When WPtS3Se (space group Cm) is calculated with rVV10, the lowest optical phonon at the zone centre (negative if imaginary) is 47.70 cm⁻¹.

We ran HSE06 hybrid DFT on MgTiRhAl (space group F-43m) (cell parameters taken from MgTiRhGa) and found that its computed smallest direct gap is 1.890 eV.

We ran WC on LaPtZn (space group P-6m2) and found that its formation energy is -0.83 eV per atom.

When Mn2PtSn (space group F-43m) is calculated with DFT (PBEsol) (remark: not the ground state), the formation energy is -0.01 eV per atom.

We ran HSE06 hybrid DFT on ScNiC2 (space group P4/nmm) and found that its density of states within about 0.2 eV of the Fermi level is 0.279 states/eV per atom.

We ran HISS on V2MnIr2Ru (space group I4mm) (remark: doubtful) and found that its volume is 14.0 Å³ per atom.

When Hf2CdC (space group R-3m) is calculated with PBEsol+SOC, the density of states within about 0.2 eV of the Fermi level is 0.442 states/eV per atom.

We ran r2SCAN meta-GGA on half-Heusler TaRhSn ((001) in-plane biaxial strain of +3%) and found that its volume is 20.1 Å³ per atom.

We ran vdW-DF2 on NiAuPb2 (space group P-3m1) ((10-10) in-plane biaxial strain of -3.6%) and found that its volume is 25.5 Å³ per atom.

We ran PET-MAD-S 1.6+D3(BJ) (machine-learned potential) on Ga7AlAs7Sb (space group R3m) and found that its formation energy is -0.42 eV per atom.

When δ-gallium selenide is calculated with rVV10, the lowest optical phonon at the zone centre (negative if imaginary) is 12.20 cm⁻¹.

We ran r2SCAN meta-GGA on Nb2MoZn (space group P4/mmm) and found that its phonon-limited resistivity at 300 K is 18.1 μΩ cm.

We ran r2SCAN meta-GGA on HfZrO (space group P3m1) and found that its formation energy is -1.89 eV per atom.

When B5P2AsBi2 (space group C2) (at 20 GPa) is calculated with DFT (PBEsol), the static dielectric constant is 13.1.

We ran PBEsol+DMFT on ScMnFe3Co (space group R3m) and found that its computed band gap is 0.00 eV.

When Ti3S3Se2Te (space group R3) (+3.6% strain applied along the [0001] axis) is calculated with DFT-LDA, the density of states within about 0.2 eV of the Fermi level is 0.354 states/eV per atom, the energy relative to the unstrained cell is 3.236 meV/atom and the uniaxial stress, positive in tension is 1.262 GPa.

When Ba2Mg3Ag (space group R-3m) is calculated with TPSS, the density of states within about 0.2 eV of the Fermi level is 0.956 states/eV per atom.

When AlB2N3 (space group P3m1) (+2% biaxial strain in the (11-20) plane, other dimensions held) is calculated with evGW0@r2SCAN, the computed band gap is 4.68 eV.

We ran r2SCAN meta-GGA on Nb2VRh (space group P4/mmm) and found that its computed band gap is 0.00 eV.

When Li5HF4 (space group R-3m) is calculated with DFT (PBEsol) (remark: without LO-TO splitting), the highest zone-center phonon is 1086 cm⁻¹.

We ran OFR2 on Ti4RhPd (space group P4/mmm) ((001) in-plane biaxial strain of -3%) and found that its volume is 15.2 Å³ per atom.

We ran HSE06 hybrid DFT on Zr3Sn (space group Pm-3m) (remark: without LO-TO splitting) and found that its highest zone-center phonon is 175 cm⁻¹.

We ran HSE06 hybrid DFT on Hf4InC2Se (space group P-6m2) and found that its computed band gap is 0.00 eV.

When TiHfMoC3 (space group Imm2) is calculated with vdW-DF-C09, the volume is 10.8 Å³ per atom.